Simulation summary

Ca3SiTe [P-6m2]
functional: r2SCAN meta-GGA
direction-averaged hole mass mh (harmonic mean): 0.156 m_0